Task: estimate the ωB97M-V//ωB97X-D3(BJ) result for gaseous Si2HCl5 (name: pentachlorodisilane).
Answer: change in the cation's energy on relaxing from the neutral's geometry -0.75 eV

Q: What does ωB97M-V//ωB97X-D3(BJ) give for gaseous ZrCl3(acac) (name: (acetylacetonato)trichlorozirconium)?
A: The change in the cation's energy on relaxing from the neutral's geometry is -0.56 eV and the change in the anion's energy on relaxing from the neutral's geometry is -0.49 eV.

Q: What does ωB97M-V//ωB97X-D3(BJ) give for gaseous MoF3(NH2) (name: amidotrifluoromolybdenum)?
A: The change in the cation's energy on relaxing from the neutral's geometry is -0.63 eV and the change in the anion's energy on relaxing from the neutral's geometry is -0.95 eV.

Task: estimate the ωB97M-V//ωB97X-D3(BJ) result for gaseous WCp(NO) (name: (cyclopentadienyl)(nitrosyl)tungsten) (remark: a ground state's spin is unsure; spin-contaminated).
Answer: change in the cation's energy on relaxing from the neutral's geometry -0.18 eV and change in the anion's energy on relaxing from the neutral's geometry -0.15 eV

Task: estimate the ωB97M-V//ωB97X-D3(BJ) result for gaseous ZnH(OH) (name: hydrido(hydroxo)zinc).
Answer: change in the cation's energy on relaxing from the neutral's geometry -0.30 eV

Q: What does ωB97M-V//ωB97X-D3(BJ) give for gaseous GeClI3 (name: chlorotriiodogermane)?
A: The change in the cation's energy on relaxing from the neutral's geometry is -0.55 eV and the change in the anion's energy on relaxing from the neutral's geometry is -0.92 eV.

Q: What does ωB97M-V//ωB97X-D3(BJ) give for gaseous InH2(iPr) (name: dihydrido(isopropyl)indium)?
A: The change in the cation's energy on relaxing from the neutral's geometry is -1.03 eV and the change in the anion's energy on relaxing from the neutral's geometry is -0.30 eV.

Task: estimate the ωB97M-V//ωB97X-D3(BJ) result for gaseous SbH2I (name: dihydridoiodoantimony).
Answer: change in the cation's energy on relaxing from the neutral's geometry -0.14 eV and change in the anion's energy on relaxing from the neutral's geometry -0.98 eV

Q: What does ωB97M-V//ωB97X-D3(BJ) give for gaseous SnCl(NH2)2 (name: diamidochlorotin)?
A: The change in the cation's energy on relaxing from the neutral's geometry is -0.95 eV and the change in the anion's energy on relaxing from the neutral's geometry is -0.83 eV.

Task: estimate the ωB97M-V//ωB97X-D3(BJ) result for gaseous HfOCl2 (name: dichlorooxohafnium).
Answer: change in the cation's energy on relaxing from the neutral's geometry -0.77 eV and change in the anion's energy on relaxing from the neutral's geometry -0.06 eV

Task: estimate the ωB97M-V//ωB97X-D3(BJ) result for gaseous SbCl3(NH3) (name: amminetrichloroantimony).
Answer: change in the cation's energy on relaxing from the neutral's geometry -0.68 eV

Q: What does ωB97M-V//ωB97X-D3(BJ) give for gaseous CrS2 (name: chromium disulfide) (remark: spin-contaminated)?
A: The change in the cation's energy on relaxing from the neutral's geometry (the cation is rearranged) is -2.36 eV and the change in the anion's energy on relaxing from the neutral's geometry is -0.27 eV.

Task: estimate the ωB97M-V//ωB97X-D3(BJ) result for gaseous GePhCl3 (name: trichloro(phenyl)germane).
Answer: change in the cation's energy on relaxing from the neutral's geometry -0.23 eV

Q: What does ωB97M-V//ωB97X-D3(BJ) give for gaseous Ru(CO)4(PH3) (name: tetracarbonyl(phosphine)ruthenium)?
A: The change in the cation's energy on relaxing from the neutral's geometry is -0.97 eV.

Task: estimate the ωB97M-V//ωB97X-D3(BJ) result for gaseous WEtCl5 (name: pentachloro(ethyl)tungsten).
Answer: change in the cation's energy on relaxing from the neutral's geometry (the cation is rearranged) -2.83 eV and change in the anion's energy on relaxing from the neutral's geometry -0.29 eV

Task: estimate the ωB97M-V//ωB97X-D3(BJ) result for gaseous n-C3F7I (name: heptafluoro-1-iodopropane).
Answer: change in the cation's energy on relaxing from the neutral's geometry -0.30 eV and change in the anion's energy on relaxing from the neutral's geometry -1.28 eV

Q: What does ωB97M-V//ωB97X-D3(BJ) give for gaseous MoCl2(NH2) (name: amidodichloromolybdenum)?
A: The change in the cation's energy on relaxing from the neutral's geometry is -0.38 eV and the change in the anion's energy on relaxing from the neutral's geometry is -0.48 eV.

Q: What does ωB97M-V//ωB97X-D3(BJ) give for gaseous IrCp(NH3) (name: ammine(cyclopentadienyl)iridium)?
A: The change in the cation's energy on relaxing from the neutral's geometry is -0.23 eV.

Q: What does ωB97M-V//ωB97X-D3(BJ) give for gaseous InH2Ph (name: dihydrido(phenyl)indium)?
A: The change in the cation's energy on relaxing from the neutral's geometry is -0.53 eV and the change in the anion's energy on relaxing from the neutral's geometry is -0.26 eV.

Task: estimate the ωB97M-V//ωB97X-D3(BJ) result for gaseous AlMe(vinyl) (name: methyl(vinyl)aluminium).
Answer: change in the cation's energy on relaxing from the neutral's geometry -0.89 eV and change in the anion's energy on relaxing from the neutral's geometry -0.35 eV

Q: What does ωB97M-V//ωB97X-D3(BJ) give for gaseous GeH3Me (name: methylgermane)?
A: The change in the cation's energy on relaxing from the neutral's geometry (the cation is in loosely held pieces) is -1.57 eV.

Task: estimate the ωB97M-V//ωB97X-D3(BJ) result for gaseous Fe(allyl) (name: (allyl)iron) (remark: a ground state's spin is unsure; spin-contaminated).
Answer: change in the cation's energy on relaxing from the neutral's geometry -0.19 eV

Q: What does ωB97M-V//ωB97X-D3(BJ) give for gaseous MeNHNH2 (name: methylhydrazine)?
A: The change in the cation's energy on relaxing from the neutral's geometry is -1.88 eV.

Task: estimate the ωB97M-V//ωB97X-D3(BJ) result for gaseous W(NH2) (name: amidotungsten) (remark: a ground state's spin is unsure).
Answer: change in the cation's energy on relaxing from the neutral's geometry -0.02 eV and change in the anion's energy on relaxing from the neutral's geometry -0.12 eV

Task: estimate the ωB97M-V//ωB97X-D3(BJ) result for gaseous GeEtCl3 (name: trichloro(ethyl)germane).
Answer: change in the cation's energy on relaxing from the neutral's geometry -0.81 eV

Q: What does ωB97M-V//ωB97X-D3(BJ) give for gaseous Al(OiPr)2 (name: diisopropoxoaluminium)?
A: The change in the cation's energy on relaxing from the neutral's geometry (the cation is rearranged) is -1.35 eV and the change in the anion's energy on relaxing from the neutral's geometry is -0.46 eV.

Task: estimate the ωB97M-V//ωB97X-D3(BJ) result for gaseous MeSO3H (name: methanesulfonic acid).
Answer: change in the cation's energy on relaxing from the neutral's geometry -0.80 eV

Q: What does ωB97M-V//ωB97X-D3(BJ) give for gaseous SO2Br (name: bromodioxosulfur)?
A: The change in the cation's energy on relaxing from the neutral's geometry (the cation is rearranged) is -1.14 eV and the change in the anion's energy on relaxing from the neutral's geometry is -0.82 eV.

Q: What does ωB97M-V//ωB97X-D3(BJ) give for gaseous SnMe3(acac) (name: (acetylacetonato)trimethyltin)?
A: The change in the cation's energy on relaxing from the neutral's geometry is -0.88 eV.

Task: estimate the ωB97M-V//ωB97X-D3(BJ) result for gaseous Re(OH)2 (name: dihydroxorhenium) (remark: a ground state's spin is unsure).
Answer: change in the cation's energy on relaxing from the neutral's geometry -0.41 eV and change in the anion's energy on relaxing from the neutral's geometry -0.55 eV

Q: What does ωB97M-V//ωB97X-D3(BJ) give for gaseous SiO2 (name: silicon dioxide)?
A: The change in the cation's energy on relaxing from the neutral's geometry is -0.15 eV and the change in the anion's energy on relaxing from the neutral's geometry is -0.49 eV.

Q: What does ωB97M-V//ωB97X-D3(BJ) give for gaseous MoHCl4 (name: tetrachlorohydridomolybdenum)?
A: The change in the cation's energy on relaxing from the neutral's geometry (the cation is rearranged) is -0.96 eV and the change in the anion's energy on relaxing from the neutral's geometry is -0.67 eV.